[r²SCAN shifted to the HSE06 gap] Ca3V2O8 (calcium orthovanadate) (R-3m, No. 166): ordinary refractive index at 589 nm = 2.03, index of refraction along c at a wavelength of 589 nm = 2.06 [experiment: Ca3V2O8 (II, trigonal, R3c): refractive index = 1.894 (at 579.07 nm, in the basal plane, 295 K), refractive index = 1.8773 (at 546.07 nm, along c, 295 K)]
[r²SCAN+rVV10 shifted to the HSE06 gap] KLaSe2 (R-3m, No. 166): ordinary refractive index at 589 nm = 2.43, index of refraction along c at a wavelength of 589 nm = 2.27
[r²SCAN+rVV10 shifted to the HSE06 gap] RbLiMgPo2 (I-4m2): ordinary refractive index at 589 nm = 2.65, index of refraction along c at a wavelength of 589 nm = 2.79
[r²SCAN+rVV10 shifted to the HSE06 gap] Ag2GeS2Te (Imm2, No. 44): refractive index n_a at 589 nm = 3.59, refractive index n along [010] at λ = 589 nm = 3.02, index of refraction along c at a wavelength of 589 nm = 3.13
[r²SCAN+rVV10 shifted to the HSE06 gap] PbICl (Pnma): refractive index n_a at 589 nm = 2.73, refractive index n along [010] at λ = 589 nm = 2.80, index of refraction along c at a wavelength of 589 nm = 2.68
[r²SCAN+rVV10 shifted to the HSE06 gap] Cs2I6NaZr (C2/m, No. 12): n (λ = 589 nm, E at 22° to a) = 1.88, refractive index at 14° from [001] at a wavelength of 589 nm = 1.96, refractive index n along [010] at λ = 589 nm = 1.99
[r²SCAN+U shifted to the HSE06 gap] MoO6Sr2V (Cmmm, No. 65): refractive index n_a at 589 nm = 1.18, refractive index n along [010] at λ = 589 nm = 3.34, index of refraction along c at a wavelength of 589 nm = 3.15
[r²SCAN+rVV10 shifted to the HSE06 gap] C22H32Cl2Cu2N6O10 (P-1, No. 2): n (λ = 589 nm, E at 27° to a) = 1.61, refractive index at 51° from [001] at a wavelength of 589 nm = 1.84, refractive index for 589 nm light polarised at an angle of 44° to the b-axis = 1.94